Computed values

| compound | system | theory | remark | ¹¹⁵In NMR quadrupolar coupling parameter C_Q [MHz] |
|---|---|---|---|---|
| low-density a-InGaZnO4 model with ρ = 5.24 g·cm⁻³ | In atom (bonded to 5 O; 3.56 Å from the defect) at interstitial H (charge -1; as H on metal; nearest metals Zn at 1.6 Å, Zn at 1.7 Å, Ga at 3.0 Å, In at 3.1 Å and Zn at 3.1 Å) | LAK on r2SCAN geometries | such values missed their lab check, which had only other elements; a learned potential made the glass; usually not the lowest form at this charge; includes a lasting rearrangement of the glass | 214 |